Computed values

With harmonic transition-state theory on optB88-vdW//rev-vdW-DF2, we obtain for the dissociation of cyclo[CH(SiCl3)CHCHCHCH]* into cyclo[CH(SiCl2)CHCHCHCH]* and Cl* on the Si-terminated (112) surface of tetragonal MoSi2 (remark: the same calculation in rev-vdW-DF2 missed its lab check on barriers; the surface itself rearranges) a base-10 logarithm of the per-site reverse rate constant in s⁻¹ at 300 °C and unit coverages of -7.1.
With harmonic transition-state theory on optB88-vdW//rev-vdW-DF2, we obtain for the surface reaction Mo(CO)6* + O* ⟶ Mo(CO)5* + CO2* on the Mo(111) slab (remark: the same calculation in rev-vdW-DF2 missed its lab check on barriers) a base-10 logarithm of the per-site reverse rate constant in s⁻¹ at 300 °C and unit coverages of -1.3.
Calculations on decomposition of adsorbed CCHCHCHCCC to adsorbed CCHCHCHC and adsorbed C2 on Al/Co-terminated CoAl(110) with harmonic transition-state theory on RPBE//rev-vdW-DF2 (remark: the program warned about an electronic state) yield a base-10 logarithm of the per-site reverse rate constant in s⁻¹ at 300 °C and unit coverages of 2.3.
With harmonic transition-state theory on rev-vdW-DF2, we obtain for the reaction Ni(iPr-dad)* → Ni* + iPr-dad* on Ni/Si-terminated NiSi(111) (iPr-dad: 1,4-diisopropyl-1,4-diazabutadiene) (remark: this method missed its lab check on barriers; the surface itself rearranges; the barrier may be too low, as DFT didn't follow the whole path; the barrier may be far too high, as the path may not begin at the reactant's lowest pose) a base-10 logarithm of the per-site reverse rate constant in s⁻¹ at 300 °C and unit coverages of 0.2.
Calculations on the reaction SiHOC(CH3)(CHC(CH3)(O))* → SiOC(CH3)(CHC(CH3)(O))* + H* on Rh(211) with harmonic transition-state theory on RPBE//rev-vdW-DF2 yield a base-10 logarithm of the per-site reverse rate constant in s⁻¹ at 300 °C and unit coverages of 3.5.
With harmonic transition-state theory on rev-vdW-DF2, we obtain for CH3CH(CH3)C(CH3)CH3* dissociation to CH3C(CH3)C(CH3)CH3* + H* at the (10-11) surface of ruthenium (remark: this method missed its lab check on barriers) a base-10 logarithm of the per-site reverse rate constant in s⁻¹ at 300 °C and unit coverages of 6.6.
Calculations on CH3CH(CH3)CH3(ads) → CH3CH(CH2)CH3(ads) + H(ads) on Al-terminated γ-TiAl(110) with harmonic transition-state theory on RPBE//rev-vdW-DF2 (remark: a lower minimum than the products' lies just after the saddle) yield a base-10 logarithm of the per-site reverse rate constant in s⁻¹ at 300 °C and unit coverages of 1.2.
Calculations on BHCl* dissociation to BCl* + H* at the (111) surface of nickel with harmonic transition-state theory on r2SCAN+rVV10//rev-vdW-DF2 (remark: the same calculation in rev-vdW-DF2 missed its lab check on barriers) yield a base-10 logarithm of the per-site reverse rate constant in s⁻¹ at 300 °C and unit coverages of 10.0.